Computed values

Crystal; Symmetry; System; Theory; Remark; Result
LaB2C2; P4/mbm; (0 0 1) surface, outermost layer half a plane of La, subsurface B2C2; DFT (r2SCAN); -; outer atoms move out from slab middle (La) -0.30 Å
W2CuBiO8; P-1; oxygen self-interstitial (O_i); r2SCAN with HSE06 band edges; further charges may be stable; "unpaired electrons (charge -1) 1; unpaired electrons (charge -2) 0.00"
IrV2B2; Pnnm; Al at infinite dilution; DFT (r2SCAN); "it replaces Ir; with a chemical potential of -0.35 eV for the replaced atom"; heat of solution from its element -0.22 eV
zinc hexafluorogermanate; R-3; (01-12) surface, outermost layer F, subsurface 2 F, from the bulk band edges; hybrid DFT (HSE06); -; ionization potential 12.1 eV